compound & space group & case & theory & remark & result & experimental value \\
\hline
Ti7In4 & R-3m & - & MACE-MPA-0 (machine-learned potential) & - & average volume per atom 19.3 Å³ per atom & - \\
HfBi2Sb & Cmc21 & - & AM05 & - & average volume per atom 26.3 Å³ per atom & - \\
ZnSnP14 & Pnma & -3% uniaxial strain along [010] & r²SCAN & doubtful & ΔE vs. the undeformed cell 11.56 meV atom⁻¹ & - \\
Ti2Pd7 & C2/m & - & v2-sregTM & - & density of states within about 0.2 eV of the Fermi energy 0.707 states/eV per atom & - \\
Sr2UMgO6 & Fm-3m & - & HSE & - & theoretical energy gap 4.16 eV & - \\
Zr5Al3 & I4/mcm & - & GGA-PBEsol & doubtful: the average over energy may be far from the value at the Fermi level itself, and can even change the other way & density of states within about 0.4 eV of the Fermi energy 1.095 states/eV per atom & - \\
MgTaPtAu & P4mm & - & r²SCAN & - & cell parameter a 2.908 Å; c-axis lattice parameter 7.850 Å; ρ 14.94 g cm⁻³; avg. NN distance r_NN 2.812 Å & - \\
SnGe & Amm2 & -1.5% uniaxial strain along [100], other dimensions held & r²SCAN & doubtful & ΔE vs. the undeformed cell 1.945 meV atom⁻¹ & - \\
CoGaAl2 & Cmcm & - & HSE03 & - & density of states within about 0.2 eV of the Fermi energy 0.254 states/eV per atom & - \\
AuGaO2 & P6_3/mmc & - & r²SCAN & - & lowest Γ-point phonon frequency excluding acoustic modes (imaginary reported as negative) 30.43 cm-1 & - \\
YAlC & Cmcm & - & PET-MAD-S 1.6 (machine-learned potential) & - & B_0 96 GPa & - \\
Sr2WTiO6 & C2/m & uniaxial strain ∥ [100]: -2.4% & GGA-PBEsol & - & longest O–X distance (X = first-shell neighbor) 1.973 Å; mean ε_trans 0.723 % & - \\
K2GeBr3Cl2I & Cm & - & GGA-PBEsol & - & electron effective mass 0.57 m0 & - \\
Zr2TiCo2Si3 & Cmc2_1 & under biaxial strain of -1% in the (001) plane & HSE & - & density of states within about 0.4 eV of the Fermi energy 0.500 states/eV per atom; ΔE vs. the undeformed cell 3.517 meV atom⁻¹; average in-plane normal stress (+ tensile, − compressive) -4.013 GPa & - \\
eriochalcite (H4CuO2Cl2) & - & under 2.5 GPa & rev-vdW-DF2 & doubtful & electron effective mass 1.85 m0 & - \\
Ta4Ru5 & I4/mmm & - & DFT-LDA & doubtful: it includes the strain energy of another functional's geometry & E_form -0.22 eV atom⁻¹ & - \\
Sr2Pd2Ag & C2/c & - & r²SCAN & - & density of states within about 0.2 eV of the Fermi energy 0.306 states/eV per atom; Voigt–Reuss–Hill shear modulus 20.99 GPa; Hill-averaged Young's modulus 55.83 GPa; total energy with respect to the Immm structure 9.08 meV atom⁻¹; Poisson's ratio (Hill) 0.330; longitudinal sound speed in the polycrystalline material 3.500 km/s & - \\
YSc2InN & P4/mmm & - & r²SCAN & - & E_form -1.24 eV atom⁻¹ & - \\
rutile tungsten(IV) oxide & P4_2/mnm & under biaxial strain of +1% in the (100) plane & GGA-PBEsol & - & density of states within about 0.2 eV of the Fermi energy 0.307 states/eV per atom; ΔE vs. the undeformed cell 2.368 meV atom⁻¹; average in-plane normal stress (+ tensile, − compressive) 3.638 GPa & - \\
Mg2MnWO6 & P2_1/c & ferromagnetic (001) planes stacked antiferromagnetically & PBEsol+U & doubtful: it includes the strain energy of another functional's geometry & energy difference ΔE with respect to the ferromagnetically initialised state -5.83 meV per Mn atom & - \\
MgCdSc3Ag & I4/mmm & +2% biaxial strain in the (110) plane, other dimensions held & HSE & - & density of states within about 0.4 eV of the Fermi energy 0.607 states/eV per atom; ΔE vs. the undeformed cell 8.034 meV atom⁻¹; average in-plane normal stress (+ tensile, − compressive) 2.781 GPa & - \\
Sr2Ca3Pt2 & C2/m & - & GGA-PBEsol & - & B_0 32 GPa & - \\
PbI2 (lead diiodide) & - & two-dimensional crystal, biaxial strain ε_∥ = -1% & DFT-LDA & - & electron effective mass 0.23 m0 & - \\
BaSrYVO6 & I-4 & - & HSE06+BSE & - & E_b (lowest direct exciton) 0.849 eV & - \\
BaCoS2O8 & R-3 & - & PBEsol+DMFT & - & largest screened d-shell local moment in the paramagnetic phase 2.880 μ_B; maximum instantaneous local moment of a d shell 2.902 μ_B & - \\
Cu2CdGeS3Se & Cm & - & SCAN & doubtful: it includes the strain energy of another functional's geometry & E_form -0.48 eV atom⁻¹ & - \\
Fe3Pd2Ni & Imma & under biaxial strain of -0.8% in the (001) plane & GGA-PBEsol & - & average volume per atom 12.3 Å³ per atom & - \\
Co7Sn & Fm-3m & - & SCAN & doubtful: it includes the strain energy of another functional's geometry & E_form 0.05 eV atom⁻¹ & - \\
LaMn2GeSi & I4mm & under biaxial strain of +1% in the (001) plane & AM05 & - & density of states within about 0.2 eV of the Fermi energy 0.636 states/eV per atom; spin polarization ratio near the Fermi energy -15.76 %; max. atomic spin moment m_s 1.837 μ_B & - \\
SnO2 (stannic oxide) & I4/m & cell parameters taken from PbO2 & GGA-PBEsol & - & electron effective mass 0.27 m0 & unstrained SnO2 (P42/mnm): electron mass 0.3 m_e (density-of-states) \\
K5AgO2Te & P4/mmm & - & HSE & - & average volume per atom 30.2 Å³ per atom & - \\
MnCoGe & Pnma & - & PBEsol+DMFT & - & largest screened d-shell local moment in the paramagnetic phase 2.972 μ_B; maximum instantaneous local moment of a d shell 3.254 μ_B & - \\